DFT results

1. KInTe2 (space group I4/mcm, tetragonal): r²SCAN+rVV10 lattice thermal conductivity along the most conductive direction at 300 K (BTE, r2SCAN) 3.11 W/m-K
2. Na2Li2B2O5 (space group Cmcm): r2SCAN lattice thermal conductivity along the most conductive direction at 300 K (BTE, r2SCAN) 3.82 W/m-K